(11-20) KCrOsO$_6$ surface in P312, trigonal, 10.2 Å thick film / LDA (remark: not the ground state) / calculated VBM–CBM gap 0.00 eV
Pb$_2$GeBr$_6$ in P-31m, trigonal / DD-r2SCANH / calculated VBM–CBM gap 3.53 eV
(100) IrPt surface in P4/nmm, tetragonal, 5.5 Å thick film / HSE06 / calculated VBM–CBM gap 0.00 eV
ordered Al$_{0.25}$Ga$_{0.75}$Te$_{0.5}$S$_{0.25}$Se$_{0.25}$ in Cm, monoclinic / LDA / calculated VBM–CBM gap 0.69 eV
(001) Ti$_3$Zn$_2$N surface in P4$_1$32, cubic, 5.1 Å thick film / HISS / calculated VBM–CBM gap 0.00 eV
(11-20) ordered In$_{0.25}$Al$_{0.75}$P$_{0.25}$As$_{0.75}$ surface in R3m, rhombohedral, 8.1 Å thick film / HSE06 / calculated VBM–CBM gap 1.90 eV
(001) CrB-type YSi surface, 17.1 Å thick film / PBEsol / calculated VBM–CBM gap 0.00 eV [experiment: bulk YSi (Cmcm): band gap 0 eV (metallic, no gap)]
NbS$_2$H in R3m, rhombohedral, atomically thin sheet, 3L / r2SCAN / calculated VBM–CBM gap 2.10 eV
Ga2BAs2Sb in Imm2, (100) surface, 5.8 Å film / HSEsol+SOC / calculated VBM–CBM gap 0.68 eV
(001) MgB$_2$C$_2$ surface in Pnnm, orthorhombic, 9.7 Å thick film / mBEEF / calculated VBM–CBM gap 1.81 eV
imiterite (Ag$_2$HgS$_2$), (010) slab, 3.9 Å thick film / HSE06 / calculated VBM–CBM gap 2.21 eV
Co5NiIn2 in I4/mmm / HSE06 / calculated VBM–CBM gap 0.00 eV
RbNaCuP in P21/m / PBEsol / calculated VBM–CBM gap 0.82 eV
CaAs2 in Pnma, (001) surface, 20.7 Å film / mBEEF / calculated VBM–CBM gap 0.00 eV
zinc-blende SnC in F-43m / HISS / calculated VBM–CBM gap 2.08 eV
(100) RhPt$_2$B surface in Pmmn, orthorhombic, 4.2 Å thick film / HSE12s / calculated VBM–CBM gap 0.00 eV